amorphous Se$_{60}$As$_{25}$Te$_{15}$ by r2SCAN+rVV10 (remark: a learned potential made the glass; this method failed its lab check; its conductivities tend to be low) → vibrational thermal conductivity at 600 K in the Allen–Feldman model 0.145 W m-1 K-1
amorphous ZnO-SiO$_{2}$ (25 mol% SiO$_{2}$, balance ZnO) by r2SCAN+rVV10 (remark: a learned potential made the glass; this method failed its lab check; its conductivities tend to be low) → vibrational thermal conductivity at 600 K in the Allen–Feldman model 0.762 W m-1 K-1
amorphous Hf64Zr36 oxide by r2SCAN+rVV10 (remark: a learned potential made the glass; this method failed its lab check; its conductivities tend to be low) → vibrational thermal conductivity at 100 K in the Allen–Feldman model 0.430 W m-1 K-1, vibrational thermal conductivity at 150 K in the Allen–Feldman model 0.603 W m-1 K-1, vibrational thermal conductivity at 200 K in the Allen–Feldman model 0.733 W m-1 K-1, vibrational thermal conductivity at 250 K in the Allen–Feldman model 0.826 W m-1 K-1, vibrational thermal conductivity at 400 K in the Allen–Feldman model 0.976 W m-1 K-1, vibrational thermal conductivity at 500 K in the Allen–Feldman model 1.02 W m-1 K-1
amorphous SiO$_{2}$-ZnO-La$_{2}$O$_{3}$ (29.2 mol% ZnO and 8.1 mol% La$_{2}$O$_{3}$, balance SiO$_{2}$) by r2SCAN+rVV10 (remark: a learned potential made the glass; this method failed its lab check; its conductivities tend to be low) → vibrational thermal conductivity at 600 K in the Allen–Feldman model 0.753 W m-1 K-1
amorphous C$_{0.78}$H$_{0.22}$ (density 2.332 g/cm³) by r2SCAN+rVV10 (remark: a learned potential made the glass; this method failed its lab check; its conductivities tend to be low) → vibrational thermal conductivity at 600 K in the Allen–Feldman model 2.31 W m-1 K-1
amorphous Bi$_{2}$O$_{3}$/TiO$_{2}$-doped TeO$_{2}$ (16.3 mol% Bi$_{2}$O$_{3}$ and 8.1 mol% TiO$_{2}$) by r2SCAN+rVV10 (remark: a learned potential made the glass; this method failed its lab check; its conductivities tend to be low) → vibrational thermal conductivity at 600 K in the Allen–Feldman model 0.549 W m-1 K-1
amorphous Ta$_{2}$O$_{5}$-doped TiO$_{2}$ (14.3 mol% Ta$_{2}$O$_{5}$) by r2SCAN+rVV10 (remark: a learned potential made the glass; this method failed its lab check; its conductivities tend to be low) → vibrational thermal conductivity at 600 K in the Allen–Feldman model 1.18 W m-1 K-1
amorphous ZrO$_{2}$-SiO$_{2}$-BaO (23 mol% SiO$_{2}$ and 14 mol% BaO, balance ZrO$_{2}$) by r2SCAN+rVV10 (remark: a learned potential made the glass; this method failed its lab check; its conductivities tend to be low) → vibrational thermal conductivity at 600 K in the Allen–Feldman model 0.866 W m-1 K-1
amorphous As32Ge18S50 by r2SCAN+rVV10 (remark: a learned potential made the glass; this method failed its lab check; its conductivities tend to be low) → vibrational thermal conductivity at 600 K in the Allen–Feldman model 0.188 W m-1 K-1
amorphous In$_{0.4}$Ga$_{0.33}$Zn$_{0.27}$O$_{1.365}$ by r2SCAN+rVV10 (remark: a learned potential made the glass; this method failed its lab check; its conductivities tend to be low) → vibrational thermal conductivity at 100 K in the Allen–Feldman model 0.443 W m-1 K-1, vibrational thermal conductivity at 150 K in the Allen–Feldman model 0.574 W m-1 K-1, vibrational thermal conductivity at 200 K in the Allen–Feldman model 0.663 W m-1 K-1, vibrational thermal conductivity at 250 K in the Allen–Feldman model 0.723 W m-1 K-1, vibrational thermal conductivity at 400 K in the Allen–Feldman model 0.815 W m-1 K-1, vibrational thermal conductivity at 500 K in the Allen–Feldman model 0.843 W m-1 K-1
amorphous C$_{0.91}$H$_{0.09}$ (density 2.276 g/cm³) by r2SCAN+rVV10 (remark: a learned potential made the glass; this method failed its lab check; its conductivities tend to be low) → vibrational thermal conductivity at 100 K in the Allen–Feldman model 0.411 W m-1 K-1, vibrational thermal conductivity at 150 K in the Allen–Feldman model 0.735 W m-1 K-1, vibrational thermal conductivity at 200 K in the Allen–Feldman model 1.05 W m-1 K-1, vibrational thermal conductivity at 250 K in the Allen–Feldman model 1.34 W m-1 K-1, vibrational thermal conductivity at 400 K in the Allen–Feldman model 1.96 W m-1 K-1, vibrational thermal conductivity at 500 K in the Allen–Feldman model 2.21 W m-1 K-1
amorphous Se$_{67}$Ge$_{21}$Sn$_{12}$ by r2SCAN+rVV10 (remark: a learned potential made the glass; this method failed its lab check; its conductivities tend to be low) → vibrational thermal conductivity at 100 K in the Allen–Feldman model 0.132 W m-1 K-1, vibrational thermal conductivity at 150 K in the Allen–Feldman model 0.140 W m-1 K-1, vibrational thermal conductivity at 200 K in the Allen–Feldman model 0.144 W m-1 K-1, vibrational thermal conductivity at 250 K in the Allen–Feldman model 0.146 W m-1 K-1, vibrational thermal conductivity at 400 K in the Allen–Feldman model 0.148 W m-1 K-1, vibrational thermal conductivity at 500 K in the Allen–Feldman model 0.149 W m-1 K-1
amorphous Ge21S61Te18 by r2SCAN+rVV10 (remark: a learned potential made the glass; this method failed its lab check; its conductivities tend to be low) → vibrational thermal conductivity at 100 K in the Allen–Feldman model 0.129 W m-1 K-1, vibrational thermal conductivity at 150 K in the Allen–Feldman model 0.142 W m-1 K-1, vibrational thermal conductivity at 200 K in the Allen–Feldman model 0.148 W m-1 K-1, vibrational thermal conductivity at 250 K in the Allen–Feldman model 0.152 W m-1 K-1, vibrational thermal conductivity at 400 K in the Allen–Feldman model 0.156 W m-1 K-1, vibrational thermal conductivity at 500 K in the Allen–Feldman model 0.158 W m-1 K-1
amorphous ZnO-SiO$_{2}$-WO$_{3}$ (30 mol% SiO$_{2}$ and 18 mol% WO$_{3}$, balance ZnO) by r2SCAN+rVV10 (remark: a learned potential made the glass; this method failed its lab check; its conductivities tend to be low) → vibrational thermal conductivity at 600 K in the Allen–Feldman model 0.656 W m-1 K-1
amorphous Zn$_{0.58}$In$_{0.42}$O$_{1.21}$ by r2SCAN+rVV10 (remark: a learned potential made the glass; this method failed its lab check; its conductivities tend to be low) → vibrational thermal conductivity at 600 K in the Allen–Feldman model 0.895 W m-1 K-1
amorphous Si$_{0.36}$N$_{0.28}$C$_{0.2}$H$_{0.16}$ (density 2.019 g/cm³) by r2SCAN+rVV10 (remark: a learned potential made the glass; this method failed its lab check; its conductivities tend to be low) → vibrational thermal conductivity at 100 K in the Allen–Feldman model 0.316 W m-1 K-1, vibrational thermal conductivity at 150 K in the Allen–Feldman model 0.483 W m-1 K-1, vibrational thermal conductivity at 200 K in the Allen–Feldman model 0.608 W m-1 K-1, vibrational thermal conductivity at 250 K in the Allen–Feldman model 0.700 W m-1 K-1, vibrational thermal conductivity at 400 K in the Allen–Feldman model 0.860 W m-1 K-1, vibrational thermal conductivity at 500 K in the Allen–Feldman model 0.915 W m-1 K-1
amorphous Te$_{69}$Sb$_{11}$Se$_{11}$S$_{9}$ by r2SCAN+rVV10 (remark: a learned potential made the glass; this method failed its lab check; its conductivities tend to be low) → vibrational thermal conductivity at 600 K in the Allen–Feldman model 0.147 W m-1 K-1
amorphous B$_{0.6}$N$_{0.4}$ (density 2.316 g/cm³) by r2SCAN+rVV10 (remark: a learned potential made the glass; this method failed its lab check; its conductivities tend to be low) → vibrational thermal conductivity at 600 K in the Allen–Feldman model 2.20 W m-1 K-1
amorphous Ga$_{2}$O$_{3}$-Bi$_{2}$O$_{3}$-TeO$_{2}$ (30.2 mol% Ga$_{2}$O$_{3}$ and 28.6 mol% Bi$_{2}$O$_{3}$, balance TeO$_{2}$) by r2SCAN+rVV10 (remark: a learned potential made the glass; this method failed its lab check; its conductivities tend to be low) → vibrational thermal conductivity at 100 K in the Allen–Feldman model 0.297 W m-1 K-1, vibrational thermal conductivity at 150 K in the Allen–Feldman model 0.384 W m-1 K-1, vibrational thermal conductivity at 200 K in the Allen–Feldman model 0.446 W m-1 K-1, vibrational thermal conductivity at 250 K in the Allen–Feldman model 0.489 W m-1 K-1, vibrational thermal conductivity at 400 K in the Allen–Feldman model 0.558 W m-1 K-1, vibrational thermal conductivity at 500 K in the Allen–Feldman model 0.579 W m-1 K-1
amorphous Zn75Sn25 oxide by r2SCAN+rVV10 (remark: a learned potential made the glass; this method failed its lab check; its conductivities tend to be low) → vibrational thermal conductivity at 100 K in the Allen–Feldman model 0.452 W m-1 K-1, vibrational thermal conductivity at 150 K in the Allen–Feldman model 0.585 W m-1 K-1, vibrational thermal conductivity at 200 K in the Allen–Feldman model 0.674 W m-1 K-1, vibrational thermal conductivity at 250 K in the Allen–Feldman model 0.735 W m-1 K-1, vibrational thermal conductivity at 400 K in the Allen–Feldman model 0.826 W m-1 K-1, vibrational thermal conductivity at 500 K in the Allen–Feldman model 0.854 W m-1 K-1
amorphous La$_{2}$O$_{3}$-doped TiO$_{2}$ (9.9 mol% La$_{2}$O$_{3}$) by r2SCAN+rVV10 (remark: a learned potential made the glass; this method failed its lab check; its conductivities tend to be low) → vibrational thermal conductivity at 100 K in the Allen–Feldman model 0.477 W m-1 K-1, vibrational thermal conductivity at 150 K in the Allen–Feldman model 0.695 W m-1 K-1, vibrational thermal conductivity at 200 K in the Allen–Feldman model 0.856 W m-1 K-1, vibrational thermal conductivity at 250 K in the Allen–Feldman model 0.971 W m-1 K-1, vibrational thermal conductivity at 400 K in the Allen–Feldman model 1.16 W m-1 K-1, vibrational thermal conductivity at 500 K in the Allen–Feldman model 1.21 W m-1 K-1
amorphous Sb32As21Te47 by r2SCAN+rVV10 (remark: a learned potential made the glass; this method failed its lab check; its conductivities tend to be low) → vibrational thermal conductivity at 100 K in the Allen–Feldman model 0.148 W m-1 K-1, vibrational thermal conductivity at 150 K in the Allen–Feldman model 0.154 W m-1 K-1, vibrational thermal conductivity at 200 K in the Allen–Feldman model 0.156 W m-1 K-1, vibrational thermal conductivity at 250 K in the Allen–Feldman model 0.157 W m-1 K-1, vibrational thermal conductivity at 400 K in the Allen–Feldman model 0.158 W m-1 K-1, vibrational thermal conductivity at 500 K in the Allen–Feldman model 0.158 W m-1 K-1
amorphous Si$_{0.59}$N$_{0.36}$H$_{0.05}$ (density 2.569 g/cm³) by r2SCAN+rVV10 (remark: a learned potential made the glass; this method failed its lab check; its conductivities tend to be low) → vibrational thermal conductivity at 600 K in the Allen–Feldman model 1.05 W m-1 K-1
amorphous Hf53Mg47 oxide by r2SCAN+rVV10 (remark: a learned potential made the glass; this method failed its lab check; its conductivities tend to be low) → vibrational thermal conductivity at 600 K in the Allen–Feldman model 1.04 W m-1 K-1